Simulation summary

Formula; Symmetry; Theory; Calculated band gap [eV]
rhombohedral Ti3N; R-3c; r2SCAN; 0.00